Computed values

BaCoP2O7 in P-1, at 600 K / r2SCAN+U / median speed (heat carriers along the worst direction): 1.6 km/s / median lifetime (heat carriers along the worst direction): 3.5 ps